DFT results

At the r²SCAN+rVV10 level, GaAl4Sb5 (Imm2) shows a density ρ of 4.50 g/cc, a decomposition energy ΔEd (compound minus competing phases) of 2 meV/atom and an atomisation energy per atom of 3.43 eV/atom.
At the LDA level, Rb2CdTiO4 (I-4) shows a density ρ of 4.73 g/cc.
At the r²SCAN level, BaSi2B2O8 (P-3) shows a density ρ of 3.61 g/cc, a decomposition energy ΔEd (compound minus competing phases) of 11 meV/atom and an atomisation energy per atom of 6.56 eV/atom.
According to r²SCAN+rVV10, BaSnTeS (P4/nmm) has a density ρ of 5.32 g/cc, a decomposition energy ΔEd (compound minus competing phases) of 51 meV/atom and an atomisation energy per atom of 4.13 eV/atom.
At the r²SCAN level, HfZr3Fe8 (R3m) shows a density ρ of 8.40 g/cc, a decomposition energy ΔEd (compound minus competing phases) of 1 meV/atom, an atomisation energy per atom of 5.28 eV/atom and a N(EF) of 0.55 per eV per atom.
According to r²SCAN, YAgPb2 (P4/mmm) has a density ρ of 10.02 g/cc, a decomposition energy ΔEd (compound minus competing phases) of 40 meV/atom, an atomisation energy per atom of 3.51 eV/atom and a N(EF) of 0.40 per eV per atom.
According to r²SCAN+rVV10, Y3Os8B6 (Fmmm) has a density ρ of 13.45 g/cc, a decomposition energy ΔEd (compound minus competing phases) of 50 meV/atom, an atomisation energy per atom of 7.44 eV/atom and a N(EF) of 0.61 per eV per atom.
At the r²SCAN+rVV10 level, TiReO5(CN) (Cm) shows a density ρ of 4.35 g/cc, a decomposition energy ΔEd (compound minus competing phases) of 350 meV/atom and an atomisation energy per atom of 5.98 eV/atom.
At the PBE level, Sc2NiRh (Fm-3m) shows a density ρ of 6.34 g/cc, a decomposition energy ΔEd (compound minus competing phases) of 17 meV/atom, an atomisation energy per atom of 5.42 eV/atom and a N(EF) of 0.64 per eV per atom.
At the PBEsol level, Li4(BH4)Cl3 (Cc) shows a density ρ of 1.48 g/cc.
At the r²SCAN level, KPtC3Sb (P-3m1) shows a density ρ of 5.98 g/cc, a decomposition energy ΔEd (compound minus competing phases) of 60 meV/atom, an atomisation energy per atom of 5.56 eV/atom and a N(EF) of 0.38 per eV per atom.
According to r²SCAN+rVV10, LaOs2GeSi (P4/nmm) has a density ρ of 11.33 g/cc, a decomposition energy ΔEd (compound minus competing phases) of 29 meV/atom, an atomisation energy per atom of 6.67 eV/atom and a N(EF) of 0.44 per eV per atom.